{"compound": "B4 ZnO", "system": "zinc-site copper (CuZn), net spin 2 μB at charge +1 and 1 μB at charge 0", "method": "HSE06", "remark": "such values missed their lab check", "effective phonon energy (charge +1, along the +1/0 configuration coordinate) [meV]": 35, "relaxation energy (charge 0, from the geometry of charge +1) [eV]": 0.72, "Huang Rhys factor (charge 0, from the geometry of charge +1)": 17, "effective phonon energy (charge 0, along the +1/0 configuration coordinate) [meV]": 37}
{"compound": "zinc-blende GaAs", "system": "gallium-site zinc complexed with a gallium vacancy defect (ZnGa–VGa), net spin 1 μB at charge -1 and 0 μB at charge -2", "method": "HSE06", "remark": "the same atoms are lower as another defect; the spin is unsure; the pair isn't bound at some charges; such values missed their lab check", "effective phonon energy (charge -1, along the -1/-2 configuration coordinate) [meV]": 11, "relaxation energy (charge -2, from the geometry of charge -1) [eV]": 0.21, "Huang Rhys factor (charge -2, from the geometry of charge -1)": 17, "effective phonon energy (charge -2, along the -1/-2 configuration coordinate) [meV]": 12, "emission width at 0 K (electron capture at charge -1) [eV]": 0.13}
{"compound": "argutite (GeO2)", "system": "germanium-site mercury (HgGe), net spin 1 μB at charge +1 and 2 μB at charge 0", "method": "r²SCAN", "remark": "one charge would lose its carrier to a band; such values missed their lab check", "effective phonon energy (charge +1, along the +1/0 configuration coordinate) [meV]": 53, "relaxation energy (charge 0, from the geometry of charge +1) [eV]": 0.76, "Huang Rhys factor (charge 0, from the geometry of charge +1)": 11, "effective phonon energy (charge 0, along the +1/0 configuration coordinate) [meV]": 58, "emission width at 0 K (electron capture at charge +1) [eV]": 0.58}
{"compound": "wurtzite GaN", "space_group": "P63mc", "system": "gallium-site beryllium complexed with gallium-site scandium (BeGa–ScGa), net spin 1 μB at charge 0 and 0 μB at charge -1", "method": "DD-r2SCAN", "remark": "such values missed their lab check", "effective phonon energy (charge 0, along the 0/-1 configuration coordinate) [meV]": 36, "relaxation energy (charge -1, from the geometry of charge 0) [eV]": 1.13, "Huang Rhys factor (charge -1, from the geometry of charge 0)": 24, "effective phonon energy (charge -1, along the 0/-1 configuration coordinate) [meV]": 44, "emission width at 0 K (electron capture at charge 0) [eV]": 0.44}
{"compound": "zircon-type HfSiO4", "system": "hafnium-site copper (CuHf), net spin 4 μB at charge +1 and 3 μB at charge 0", "method": "HSE06", "remark": "the same atoms are lower as another defect; the spin is unsure; such values missed their lab check", "effective phonon energy (charge +1, along the +1/0 configuration coordinate) [meV]": 28, "relaxation energy (charge 0, from the geometry of charge +1) [eV]": 1.18, "Huang Rhys factor (charge 0, from the geometry of charge +1)": 33, "effective phonon energy (charge 0, along the +1/0 configuration coordinate) [meV]": 29, "emission width at 0 K (electron capture at charge +1) [eV]": 0.48}
{"compound": "rock-salt MgO", "system": "magnesium-site lithium (LiMg), net spin 1 μB at charge 0 and 0 μB at charge -1", "method": "DD-r2SCAN", "remark": "such values missed their lab check", "effective phonon energy (charge 0, along the 0/-1 configuration coordinate) [meV]": 60, "relaxation energy (charge -1, from the geometry of charge 0) [eV]": 1.54, "Huang Rhys factor (charge -1, from the geometry of charge 0)": 22, "effective phonon energy (charge -1, along the 0/-1 configuration coordinate) [meV]": 65, "emission width at 0 K (electron capture at charge 0) [eV]": 0.77}
{"compound": "zinc-blende GaP", "system": "phosphorus-site silicon (SiP), net spin 1 μB at charge 0 and 0 μB at charge -1", "method": "DD-r2SCAN", "remark": "such values missed their lab check", "effective phonon energy (charge 0, along the 0/-1 configuration coordinate) [meV]": 18, "relaxation energy (charge -1, from the geometry of charge 0) [eV]": 0.10, "Huang Rhys factor (charge -1, from the geometry of charge 0)": 3.7, "effective phonon energy (charge -1, along the 0/-1 configuration coordinate) [meV]": 25, "emission width at 0 K (electron capture at charge 0) [eV]": 0.15}